Calculated properties

DD-r2SCANH gives C₆H₄BBrO₂ (space group C2/c) (-2.25% biaxial strain in the (001) plane, other dimensions held) a calculated E_gap of 6.34 eV.

PBEsol predicts that NaBaVF₆ (space group P312) (remark: doubtful: the gap is so narrow that the bands may be crossed or inverted) has a calculated E_gap of 0.12 eV.

RS-DDH predicts that LiAgC₂N₂ (space group R3̄m) has a calculated E_gap of 3.80 eV.

rev-vdW-DF2 gives Ge2Sb4SeTe7 (space group Pm) (remark: doubtful: the gap is so narrow that the bands may be crossed or inverted) a calculated E_gap of 0.13 eV.

PBEsol0 predicts that Ga₃Al₃Sb₂PAs₃ (space group Cm) (+3% uniaxial strain along [100], other dimensions held) has a calculated E_gap of 2.12 eV.

HSE06 gives RuIrNi₂Cu₈ (space group I4/mmm) a calculated E_gap of 0.00 eV.

HLE17 predicts that ZrSnO4 (space group Pmm2) has a calculated E_gap of 2.65 eV.

OFR2 gives Ta₅Re₃ (space group P4/mmm) a calculated E_gap of 0.00 eV.

HSE06 gives Ga₂GeTe (space group Fdd2) (I-42d order) a calculated E_gap of 1.04 eV.

rMS-RPBEl gives ordered Mo₀.₇₅W₀.₂₅Se₂ (space group P6̄m2) a calculated E_gap of 1.05 eV.

PBEsol predicts that NaLi2AcBi2 (space group P-3m1) (on the lattice of NaLi2AcSb2) has a calculated E_gap of 0.17 eV.

HSE06 gives Mn5Fe (space group Cm) a calculated E_gap of 0.00 eV.

DD-PBE0 gives Hf₂N₂Se (space group P6₃/mmc) (+0.8% biaxial strain in the (0001) plane) a calculated E_gap of 1.23 eV.

HSE06 predicts that CaZn2Si2 (space group I4/mmm) has a calculated E_gap of 0.00 eV.

HSE06@PBE gives AuCl₃ (space group P2₁/c) (+1% biaxial strain in the (001) plane) a calculated E_gap of 2.49 eV.

HSE06 predicts that Ti₃VSi₂N₂ (space group P3̄m1) (on the lattice of Ti3VAl2N2) has a calculated E_gap of 0.00 eV.